When a (101)-oriented Mg<sub>4</sub>NbRh<sub>5</sub> surface in P4/mmm (thickness t = 12.2 Å) is calculated with HSE06 (remark: doubtful: it includes the strain energy of another functional's geometry), the surface formation energy is 2.0 J m⁻². When a (100)-oriented GaIn<sub>2</sub>Zr surface in I4/mmm (thickness t = 4.1 Å) is calculated with HSE06 (remark: doubtful), the N(E) within ~0.2 eV of E<sub>F</sub> is 0.702 states/eV per atom. We ran r2SCAN on the neutral Cu vacancy in AuCu<sub>2</sub>GeTe<sub>4</sub> in I-42m (32-atom cell, chemical potentials of the pure elements) and found that its formation energy E<sub>f</sub> is 0.7 eV. When a substitutional S impurity at the B site (site 2 of 3) in B<sub>4</sub>Y in P4/mbm (dopant: S, 3.12%) is calculated with HSE06, the N(E) within ~0.4 eV of E<sub>F</sub> is 0.116 states/eV per atom. When a substitutional Ni impurity at the Au site in AuGa in Pnma (1-in-16 replacement) is calculated with r2SCAN, the N(E) within ~0.4 eV of E<sub>F</sub> is 0.252 states/eV per atom. We ran r²SCAN+rVV10 on Ni<sub>3</sub>Sc<sub>2</sub>Si in P6<sub>3</sub>/mmc and found that its atomic volume is 14 Å3/atom. When Ca substituting for La in MgLaPd2Ga in I-4m2 (1 in 5) is calculated with HSE06, the substitution energy is 0.5 eV. When the neutral In vacancy in CaInMg in I4/mmm (30-atom supercell) is calculated with HISS, the N(E) within ~0.4 eV of E<sub>F</sub> is 0.480 states/eV per atom. We ran r²SCAN+rVV10 on a (110)-oriented Fe<sub>8</sub>Ga surface in I4/mmm (thickness t = 17.9 Å) and found that its surface formation energy is 3.0 J m⁻². When the neutral Hf vacancy (site 3 of 3) in Ge<sub>7</sub>Hf<sub>10</sub> in P-31m (Ge-rich limit, 34-atom supercell) is calculated with PET-MAD-S 1.6 (machine-learned potential), the formation energy E<sub>f</sub> is 1.6 eV. When Ag<sub>3</sub>Ca<sub>2</sub>Mg in P-3m1 is calculated with PBEsol, the C<sub>33</sub> is 82.71 GPa, the C<sub>44</sub> is 9.05 GPa, the Poisson's ratio ν<sub>H</sub> in the Hill approximation is 0.372, the longitudinal sound speed in the polycrystalline material is 3.532 km/s, the polycrystalline transverse sound velocity is 1.593 km/s and the Θ<sub>D</sub> (elastic) is 190.7 K. When a neutral native Zr interstitial in Al<sub>4</sub>C<sub>6</sub>HfZr<sub>2</sub> in R-3m (52-atom supercell) is calculated with optPBE-vdW, the N(E) within ~0.4 eV of E<sub>F</sub> is 0.075 states/eV per atom.